First-principles data

formula  symmetry  functional  remark  result
Al1 Bi3 Ga2  I-4m2  MACE-MPA-0 (machine-learned potential)  -  modulus of rigidity (Hill average) 17.74 GPa; Hill Young's modulus E_H 47.03 GPa; elastic tensor component C11 73.01 GPa; elastic tensor component C12 25.33 GPa; elastic tensor component C13 37.36 GPa; elastic tensor component C33 59.17 GPa
Al1 As3 Ga1 In1  Imm2  PET-OMat-S (machine-learned potential)  -  modulus of rigidity (Hill average) 32.61 GPa; Hill Young's modulus E_H 82.28 GPa
TiSnS4  Imma  PET-OMat-S (machine-learned potential)  -  modulus of rigidity (Hill average) 25.43 GPa; Hill Young's modulus E_H 63.01 GPa
ordered PbSe0.75S0.25  Pm-3m  rVV10+SOC  doubtful  modulus of rigidity (Hill average) 26.24 GPa; Hill Young's modulus E_H 66.93 GPa; ν_VRH 0.275; polycrystalline longitudinal elastic wave velocity v_l 3.312 km/s; isotropic aggregate V_S 1.844 km/s; Debye temperature (elastic) 197.8 K